DFT results

| Formula | Symmetry | Theory | Remark | ΔE_mix vs. Pm-3m NiAl and Pm-3m CoAl [meV atom⁻¹] |
|---|---|---|---|---|
| Co3NiAl4 | Im-3m | DFT (PBE) | doubtful: it includes the strain energy of another functional's geometry | 12.85 |
| CoNiAl2 | P4/mmm | MEAM (force field) | - | 68.23 |
| CoNi3Al4 | Im-3m | DFT (r2SCAN) | doubtful: it includes the strain energy of another functional's geometry | -5.719 |